Simulation summary

Compound, Case, Method, Remark, N 1s binding energy shift with respect to N bound to 2 C and one Zr in gas-phase TDMAZr [eV]
a-Ta2O5 functionalized with OH at 4.7 groups/nm², "N atom (in C4H14N2OZr; bonded to 2 C and Zr; accepting an H bond from O) of the adsorbed product of the step O-Zr(NMe2)3* + H2O → O-Zr(NMe2)2(OH)* + HNMe2 (earlier: Zr(NMe2)4 binds at O-H and loses NMe2 as HNMe2), adsorbed at a surface density of 0.79 × 10¹⁴ per cm²", HSE06 ΔSCF on r²SCAN+rVV10 geometries, "not checked against measurements; one small patch, and a learned potential made the glass; the surface is metastable, as it has a lower form; one NMe2 had taken a further hydrogen beforehand, which the equation doesn't show; the product may have lower forms", 0.13